{"compound": "CuNiO2", "space_group": "C2/m, monoclinic", "method": "HSE06", "average altermagnetic spin splitting (HSE06) [eV]": 0.035}